Calculations on an inhibitor layer of pivalic acid (bound by tBuCOOH + OH* → C5H9O2* + H2O) on a-SiO$_{2}$ with an OH site density of 4.1 sites/nm² (1.45 nm² cell) with rev-vdW-DF2//r2SCAN+rVV10 (remark: r2SCAN+rVV10 missed its lab check on layers' densities and losses; one patch of a glass that a learned potential made; the slab has a lower form) yield a coverage-dependent reaction energy per added molecule (0 to 0.7 molecules per nm²) of -0.27 eV, a coverage-dependent reaction energy per added molecule (0.7 to 1.4 molecules per nm²) of -0.06 eV, a coverage-dependent reaction energy per added molecule (1.4 to 2.1 molecules per nm²) of 0.13 eV, a coverage-dependent reaction energy per added molecule (2.1 to 2.8 molecules per nm²) of 0.20 eV and a coverage-dependent reaction energy per added molecule (2.8 to 3.4 molecules per nm²) of 1.39 eV.
With rev-vdW-DF2, we obtain for an ordered monolayer of the carboxylic acid C5H10O2 (R-COOH → RCOO* + ½ H2, R = butyl) on bare Co(0001) substrate (remark: not checked against measurements; a small difference, which magnifies errors) an energy change per molecule added on taking the packing density from 3.81 to 4.76 per nm² (negative if energy is released) of -1.4 eV and an energy change per molecule added on taking the packing density from 4.76 to 5.44 per nm² (negative if energy is released) of -0.7 eV.
With rev-vdW-DF2//r2SCAN+rVV10, we obtain for an inhibitor layer of hexanethiol (bound by HexSH + OH* → C6H13S* + H2O) on a-Al$_{2}$O$_{3}$ with an OH site density of 7.2 sites/nm² (1.11 nm² cell) (remark: r2SCAN+rVV10 missed its lab check on layers' densities and losses; one patch of a glass that a learned potential made; the slab has a lower form) a coverage-dependent reaction energy per added molecule (0 to 0.9 molecules per nm²) of -0.11 eV, a coverage-dependent reaction energy per added molecule (0.9 to 1.8 molecules per nm²) of -0.02 eV, a coverage-dependent reaction energy per added molecule (1.8 to 2.7 molecules per nm²) of -0.06 eV, a coverage-dependent reaction energy per added molecule (2.7 to 3.6 molecules per nm²) of -0.06 eV, a coverage-dependent reaction energy per added molecule (3.6 to 4.5 molecules per nm²) of -0.11 eV and a coverage-dependent reaction energy per added molecule (4.5 to 5.4 molecules per nm²) of 0.83 eV.
With r2SCAN+rVV10 on rev-vdW-DF2 geometries, we obtain for an ordered monolayer of the thiol C6H5F9S (R-SH → RS* + ½ H2, R = 1H,1H,2H,2H-perfluorohexyl) on bare Mo(110) substrate (remark: not checked against measurements; a small difference, which magnifies errors) an energy change per molecule added on taking the packing density from 2.38 to 2.86 per nm² (negative if energy is released) of -3.1 eV and an energy change per molecule added on taking the packing density from 2.86 to 3.58 per nm² (negative if energy is released) of -2.9 eV.
Calculations on an inhibitor layer of aniline (bound by aniline → C6H6N* + ½ H2) on clean copper (111) surface (1.48 nm² cell) with rev-vdW-DF2//r2SCAN+rVV10 (remark: r2SCAN+rVV10 missed its lab check on layers' densities and losses; the full layer is unfavourable at 200 °C and 100 Pa) yield a coverage-dependent reaction energy per added molecule (4.7 to 5.4 molecules per nm²) of 0.33 eV and a coverage-dependent reaction energy per added molecule (5.4 to 6.1 molecules per nm²) of 4.94 eV.
With rev-vdW-DF2, we obtain for an ordered monolayer of the thiol C12H23F3S (R-SH → RS* + H*, R = 12,12,12-trifluorododecyl, H* on a surface anion) on clean Cu$_{2}$O(111) surface (remark: not checked against measurements; a non-stoichiometric surface may be more stable; a small difference, which magnifies errors; at one density or more, includes a rearrangement of the surface) an energy change per molecule added on taking the packing density from 2.15 to 3.23 per nm² (negative if energy is released) of -2.1 eV.
With r2SCAN+rVV10, we obtain for an inhibitor layer of butyltrihydroxysilane (bound by Si(nBu)(OH)3 → SiC4H11O3* + ½ H2) on clean tungsten (110) surface (1.48 nm² cell) (remark: this method missed its lab check on layers' densities and losses) a coverage-dependent reaction energy per added molecule (4 to 4.7 molecules per nm²) of -2.85 eV.
Calculations on an ordered monolayer of the thiol C12H26S (R-SH → RS* + ½ H2, R = dodecyl) on bare Ru(0001) substrate with r2SCAN+rVV10 on rev-vdW-DF2 geometries (remark: not checked against measurements; a small difference, which magnifies errors) yield an energy change per molecule added on taking the packing density from 3.97 to 4.54 per nm² (negative if energy is released) of -3.6 eV and an energy change per molecule added on taking the packing density from 4.54 to 5.29 per nm² (negative if energy is released) of -2.5 eV.
With rev-vdW-DF2//r2SCAN+rVV10, we obtain for an inhibitor layer of (dimethylamino)trimethylsilane (bound by SiMe3(NMe2) + F* → C2H6N* + SiC3H9F) on amorphous HfO2 with 6.7 F per nm² (1.19 nm² cell) (remark: r2SCAN+rVV10 missed its lab check on layers' densities and losses; one patch of a glass that a learned potential made; the slab has a lower form; this layer may not form) a coverage-dependent reaction energy per added molecule (0 to 0.8 molecules per nm²) of -0.30 eV and a coverage-dependent reaction energy per added molecule (0.8 to 1.7 molecules per nm²) of -0.03 eV.
Calculations on an inhibitor layer of hexanethiol (bound by HexSH → C6H13S* + H*, opening a bond of the surface) on amorphous Si$_{3}$N$_{4}$, surface groups: 4.3 NH$_{2}$/nm² + 4.3 NH/nm² (1.16 nm² cell) with ωB97M-V//r2SCAN+rVV10 (remark: r2SCAN+rVV10 missed its lab check on layers' densities and losses; one patch of a glass that a learned potential made; sensitive to the site; the slab has a lower form; this layer may not form) yield a coverage-dependent reaction energy per added molecule (0 to 0.9 molecules per nm²) of -1.62 eV, a coverage-dependent reaction energy per added molecule (0.9 to 1.7 molecules per nm²) of -1.18 eV, a coverage-dependent reaction energy per added molecule (1.7 to 2.6 molecules per nm²) of -0.70 eV and a coverage-dependent reaction energy per added molecule (2.6 to 3.4 molecules per nm²) of 0.01 eV.
Calculations on an ordered monolayer of the thiol C7H8S (R-SH → RS* + ½ H2, R = benzyl) on bare Au(111) substrate with optB88-vdW on rev-vdW-DF2 geometries (remark: not checked against measurements; without the metal adatoms that real thiolates bind; without the herringbone reconstruction; a small difference, which magnifies errors) yield an energy change per molecule added on taking the packing density from 3.43 to 3.92 per nm² (negative if energy is released) of -1.0 eV and an energy change per molecule added on taking the packing density from 3.92 to 4.58 per nm² (negative if energy is released) of -1.6 eV.
With r2SCAN+rVV10 on rev-vdW-DF2 geometries, we obtain for an ordered monolayer of the phosphonic acid C11H25O3P (R-PO(OH)2 → RPO3H* + H*, R = undecyl, H* on a surface anion) on unmodified ZrO$_{2}$($\bar{1}$11) in the monoclinic phase (remark: not checked against measurements; a small difference, which magnifies errors; at one density or more, a proton has passed between the heads, so the equation gives their average form; at one density or more, protons moved, so the layer isn't quite the equation's product) an energy change per molecule added on taking the packing density from 2.25 to 4.51 per nm² (negative if energy is released) of -2.7 eV.